DFT results

Task: estimate the PBEsol result for nickel at the palladium position (next to 4 Au and 8 Pd) in MgPd6Au in P4/mmm (1/24 substitution).
Answer: substitutional energy 0.42 eV

In experiments on InP (F-43m), the ionisation energy is 5.7 eV (photoemission threshold).
Q: What does HSE03 give for the WZ InP (10-10) surface (10.9 Å slab)?
A: The IP is 5.43 eV.

Q: What does PBE give for the (110) surface of zinc-blende SiGe in F-43m (7.9 Å film, hydrogen-capped)?
A: The slab thickness between the outermost non-H nuclei is 5.885 angstrom and the d_min (non-H atoms only) is 2.410 angstrom.

Task: estimate the PBE result for willemite-II Si3N4.
Answer: length of lattice vector a 6.489 angstrom

Q: What does AM05 give for zirconium at the lanthanum position in LaAl6 in P4/nbm (1/4 substitution)?
A: The density of states within about 0.4 eV of the Fermi energy is 0.321 states/eV per atom.

Task: estimate the PBE result for a neutral Pt-on-Co antisite in PtCoO2 in R-3m (28-atom cell) (remark: doubtful).
Answer: density of states within about 0.4 eV of the Fermi energy 0.310 states/eV per atom

Q: What does PBEsol give for HfZr4CN4 in R3m?
A: The density of states within about 0.4 eV of the Fermi energy is 0.300 states/eV per atom.

Task: estimate the PBE result for hafnium at the germanium position in GeSi3O8 in P2/m (1/4 substitution).
Answer: length of lattice vector a 4.315 angstrom, cell parameter along the b axis 2.770 angstrom, c-axis length 8.675 angstrom, average bond length at the dopant site (6 nearest neighbors) 2.019 angstrom and volumetric strain based on volume per atom 2.213 %

Q: What does MACE-MPA-0 (machine-learned potential) give for Si5C3Ge2 in Cm?
A: The G_Hill is 58.50 GPa, the Young's modulus (Voigt–Reuss–Hill average) is 152.7 GPa, the νH is 0.305, the empirical-model Hv is 8.833 GPa, the isotropic aggregate VP is 7.364 km/s and the polycrystalline shear wave velocity is 3.901 km/s.

Task: estimate the LDA result for a neutral oxygen interstitial defect in cotunnite-type CaH2 in Pnma (supercell of 48 atoms, under hydrogen-rich conditions) (remark: doubtful: it includes the strain energy of another functional's geometry).
Answer: defect formation energy -4.32 eV

Task: estimate the vdW-DF result for chlorine at the selenium position in HfZrS2Se2 in P-3m1 (1/8 substitution) (remark: doubtful: it includes the strain energy of another functional's geometry).
Answer: substitutional energy -0.41 eV

Q: What does rev-vdW-DF2 give for a sheet of CdCl2 in R-3m (2 layers)?
A: The cleavage energy is 0.20 J/m^2.

Q: What does MACE-MPA-0 (machine-learned potential) give for Zn2CdSSe2 in P1?
A: The bulk elastic modulus is 53 GPa.

Task: estimate the PBEsol result for a neutral Zn vacancy (next to 3 S and 1 Se) in Zn2SSe in P3m1 (under +3% of biaxial strain in the (0001) plane, 36-atom cell).
Answer: average displacement of first-nearest-neighbor atoms away from the defect site 0.034 angstrom and maximum atomic displacement in the host lattice 0.177 angstrom

Q: What does r2SCAN+D3(BJ) give for the Zn5SeTe4 (11-20) surface in R3m (6.4 Å slab)?
A: The electron affinity is 3.55 eV.

Task: estimate the PBEsol result for the TaNbAsP (010) surface in Imm2 (5.1 Å slab) (remark: doubtful: the cell's symmetry or starting geometry may have kept it from a lower structure).
Answer: work function φ 4.54 eV